Computed values

HSE06 run on Nb2VC2 (niobium vanadium carbide) (space group P4/mbm) finished: bulk modulus = 302 GPa
PBEsol run on Ti2GeN (space group R-3m) finished: bulk modulus = 173 GPa
r2SCAN run on AuBS2 (space group P2_1) finished: bulk modulus = 55 GPa
r2SCAN run on ordered CdGe0.5Si0.5P2 (space group I-4) finished: bulk modulus = 79 GPa
HSE06 run on Pt3Pd3Ge2Si (space group P-6) finished: bulk modulus = 198 GPa
PBEsol run on Ti4IrCu (space group P4/mmm) finished: bulk modulus = 161 GPa
PBEsol run on rhombohedral Sb (space group R-3m) finished: bulk modulus = 42 GPa; vs lab value: bulk modulus = 42 GPa (trigonal)
SevenNet-0 (machine-learned potential) run on Ta2VMn2Co intermetallic (space group Cmcm) finished: bulk modulus = 192 GPa
r2SCAN run on LaScV2O8 (lanthanum scandium vanadium oxide) (space group I-4m2) finished: bulk modulus = 130 GPa
PET-OMat-S (machine-learned potential) run on Ti3VRu2Si4 (space group Amm2) finished: bulk modulus = 173 GPa
PBEsol run on In2Ti2O7 (indium titanium oxide) (space group C2/m) finished: bulk modulus = 135 GPa
PBEsol run on MgTl2SiTe3Se (space group Cm) finished: bulk modulus = 26 GPa